PBEsol on HSE06 geometries gives a defect pair of a substitutional Zr impurity at the Al site and a missing N atom in wurtzite AlN (charge 0, spin 1, about Cs symmetry, nucleus: Al with 3 N at 1.90 to 1.92 Å, 2.93 Å from the atom with the most spin, mean of 2 alike) an e²qQ/h of ²⁷Al of 3.77 MHz and a spin-up minus spin-down electron count in the atom's Voronoi cell of 0.196 electrons.